Calculated properties

Compound; Symmetry; System; Functional; Mean outward relaxation of the nearest neighbours around the defect [Å]; max. displacement of host atoms [Å]
intermetallic Pd5Al3; #55; neutral Al on the Pd site (Al_Pd) (next to 6 Al and 7 Pd), 32-atom host supercell; PBEsol; 0.000; 0.241
Li2TaNbO6; R3; neutral Li-on-Ta antisite, 40-atom cell; PBEsol; 0.125; 0.229
TaNb3AsP3; Pmm2; neutral Nb vacancy (next to 6 P), 32-atom cell; PBEsol; -0.041; 0.078
In2AlAs3; Cm; neutral In vacancy, 30-atom cell; PBE; -0.255; 0.355
Mg3CdZn4O8; Pm; neutral O vacancy (site 4 of 6), 32-atom cell; PBE; -0.151; 0.444
Nb2O5 (niobium(V) oxide); #55; neutral O vacancy (V_O) (site 3 of 3), 28-atom host supercell; r2SCAN; 0.526; 0.529
LiZnP (lithium zinc phosphide); #216; neutral Li on the Zn site (Li_Zn), 24-atom host supercell; PBEsol; 0.029; 0.039
MgTiO3 (magnesium metatitanate); #12; neutral O vacancy (V_O) (3-fold site), 30-atom host supercell; r2SCAN; 0.113; 0.150
TiHfCN; R3m; neutral C vacancy (next to 6 Ti), 32-atom cell; PBEsol; 0.102; 0.119
CdHgSSe; R3m; neutral Hg-on-Cd antisite, 28-atom cell; PBEsol; 0.019; 0.028
intermetallic NbRuCuAl; #47; neutral Ru vacancy (V_Ru), 32-atom host supercell; r2SCAN; -0.071; 0.146
zirconium tantalum carbide (ZrTa2C3); #164; neutral C vacancy (V_C) (next to 3 Ta and 3 Zr), 24-atom host supercell; r2SCAN; 0.059; 0.079
GaAlNAs; #156; neutral N vacancy (V_N) (next to 4 Al), 32-atom host supercell; PBEsol; -0.041; 0.599
rock-salt TaC; Fm-3m; neutral C vacancy, 32-atom cell; PBE; 0.046; 0.046
Ge3Si3N8; P-6; neutral Si-on-Ge antisite, 28-atom cell; PBE; -0.087; 0.095
lanthanum bismuth aluminum oxide (LaBiAl2O6); #121; neutral La on the Bi site (La_Bi), 40-atom host supercell; PBEsol; -0.002; 0.034